Calculated properties

formula  space group  case  method  remark  result
Pt3Hf5  P-4m2, no. 115  -  optPBE-vdW  -  electronic density of states near the Fermi level (within about 0.2 eV) 0.744 states/eV per atom
1T-PtSe2  P-3m1  +2.25% shear strain between [11-20] and [0001]  DFT (LDA)  doubtful: it relaxed to a cell whose proportions differ from the given one's by over 8%  electronic density of states near the Fermi level (within about 0.2 eV) 0.277 states/eV per atom; mean Fermi velocity ⟨v_F⟩ 4.746 10⁵ m/s; ΔE vs. the undeformed cell 1.509 meV per atom; shear stress σ_s 1.089 GPa